r2SCAN predicts that FeGeSe in P21/c has a formation energy of -0.06 eV/atom. r2SCAN gives pyrochlore Pb$_{2}$Eu$_{2}$O$_{7}$ a formation energy of -2.04 eV/atom. r2SCAN gives Li$_{7}$PtO$_{6}$ in R3 a formation energy of -1.69 eV/atom. r2SCAN predicts that CaPt$_{2}$InSn in P2$_{1}$/m has a formation energy of -0.81 eV/atom. r2SCAN predicts that Ti$_{2}$Ir$_{3}$Zn in P4/mmm has a formation energy of -0.79 eV/atom. r2SCAN predicts that AgCrF$_{7}$ in Pnma has a formation energy of -2.04 eV/atom. r2SCAN predicts that Li$_{4}$Ag$_{4}$Al in I4/mmm has a formation energy of -0.17 eV/atom. r2SCAN gives Zr2Zn2InGa in P-6m2 a formation energy of -0.43 eV/atom. r2SCAN gives Mg$_{2}$Fe$_{3}$P in R$\bar{3}$m a formation energy of -0.16 eV/atom. r2SCAN gives Pd$_{6}$Sn$_{2}$S in P$\bar{6}$2m a formation energy of -0.41 eV/atom. r2SCAN gives Mg2AgAu4Al in R-3m a formation energy of -0.45 eV/atom. r2SCAN gives Sr3Pt2Si2 in Immm a formation energy of -0.84 eV/atom.